Computed values

Calculations on BaCuAs2 (space group Cmcm) with PBEsol yield a lowest optical phonon at the zone centre (negative if imaginary) of 73.19 cm⁻¹.